Q: What does transition-state theory with Eckart tunneling on PBE0-D3(BJ)//ωB97X-D3(BJ) give for the homogeneous gas reaction in which PtCl2(CO)2 and In(CH3)3 swap ligands to yield Pt(CH3)Cl(CO)2 and In(CH3)2Cl (remark: not checked against measurements)?
A: The log10 k$_{HPL}$ at 100 °C (k in cm³/molecule/s) is -19.8, the log10 k$_{HPL}$ at 200 °C (k in cm³/molecule/s) is -19.0, the log10 k$_{HPL}$ at 300 °C (k in cm³/molecule/s) is -18.4 and the log10 k$_{HPL}$ at 400 °C (k in cm³/molecule/s) is -18.0.